DFT results

crystal	functional	shortest distance across the interface [angstrom]	interfacial dipole energy [eV]
WP2(111) [Cmc21]/SrMg2As2(0001) [P-3m1]	r²SCAN+rVV10	2.40	1.25